TiSi2(010) (Cmcm) grown on cubic HfO2(110), lattice match 2
functional: r2SCAN+rVV10
shortest distance across: 2.09 Å
interface dipole: 1.15 eV

ZnSe/Hg0.125Zn0.25Mg0.625S on GaAs(001)
functional: HSE06+SOC
electron barrier from the first layer into the second: -0.0868 eV
hole barrier from the first layer into the second: 0.972 eV
calculated first layer's gap: 2.32 eV
calculated second layer's gap: 3.20 eV